DFT results

compound & symmetry & theory & remark & result & observed \\
\hline
AcBiTe & I4/mmm, tetragonal & PBE & - & cell volume per atom 36 A^3/atom & - \\
WNiN2 & P6_3/mmc, hexagonal & r²SCAN+rVV10 & - & magnetic moment per atom 0.0 μB per atom & - \\
TaNbC & P3m1 & r2SCAN & - & mass density 11.33 g/cc; energy above the convex hull of competing phases -3 meV/atom; energy of cohesion 7.98 eV per atom; density of states at the Fermi level 0.23 per eV per atom & - \\
Li4VI6F & Cm & r²SCAN+U+rVV10 & the magnetic order is undecided & magnetic moment per atom 0.0 μB per atom & - \\
HgCuCsSe2 & Cccm, orthorhombic & r²SCAN+rVV10 & - & mass density 6.89 g/cc; energy of cohesion 2.83 eV per atom & - \\
WOBr3 & C2/m, monoclinic & r²SCAN+U+rVV10 & - & mass density 5.75 g/cc; energy above the convex hull of competing phases -33 meV/atom & WOBr3 (phase not stated): density 5.87 g/cm³ \\
NiLi2F4 & Imma, orthorhombic & r2SCAN & - & cell volume per atom 10 A^3/atom & - \\
Cs3Cm2Br9 & P-3m1 & r²SCAN+rVV10 & - & calculated E_gap 3.6 eV & - \\
CrPdKF6 & R3, rhombohedral & r2SCAN & - & maximum atomic magnetic moment μ_max 2.46 Bohr magnetons; saturation magnetic polarisation J_s 0.44 T; energy advantage of parallel spin alignment over the best alternative arrangement 21 meV per magnetic atom & - \\
Cd3ZnS4 & P-4m2 & an optimally tuned hybrid (PBE-based) & - & tuned short-range exact-exchange admixture 30.8 %; spatial spread of the Wannier orbital on which the hybrid functional is tuned 2.72 Å² & - \\
Bi2Ag3Cs3 & I-43m, cubic & r²SCAN+rVV10 & - & magnetic moment per atom 0.0 μB per atom & - \\
AuNa4Cs & I4/mcm, tetragonal & r2SCAN & - & mass density 2.67 g/cc; energy above the convex hull of competing phases 39 meV/atom; energy of cohesion 1.50 eV per atom; density of states at the Fermi level 0.34 per eV per atom & - \\
cubic vacancy-ordered double perovskite SnRb2I6 & - & r²SCAN+rVV10 & - & mass density 4.58 g/cc; energy above the convex hull of competing phases 11 meV/atom; energy of cohesion 2.54 eV per atom & - \\
YRbTe2 & R-3m, rhombohedral & r2SCAN & - & mass density 4.74 g/cc; energy above the convex hull of competing phases -130 meV/atom; energy of cohesion 4.02 eV per atom & - \\
TiFeO3 & Cm, monoclinic & r²SCAN+U & - & mass density 4.80 g/cc; energy above the convex hull of competing phases 86 meV/atom & TiFeO3 (ilmenite, R-3): density 4.7 g/cm³ (from specific gravity) \\
CuBiOSe & P4/nmm, tetragonal & r²SCAN+rVV10 & - & magnetic moment per atom 0.0 μB per atom & - \\